Simulation summary

When an O atom (bonded to 2 In and 1 Ga; 3.42 Å from the defect) at an O vacancy (charge 0; the missing O was bonded to 1 In and 2 Ga; nearest metals Ga at 1.5 Å, Ga at 1.7 Å, In at 2.4 Å, In at 3.2 Å and Ga at 3.6 Å) in a-InGaZnO4 cooled at a rate of 3 × 10¹² K/s is calculated with LAK on r²SCAN geometries (remark: such values missed their lab check; a learned potential made the glass), the quadrupole coupling C_Q of ¹⁷O is -3.62 MHz.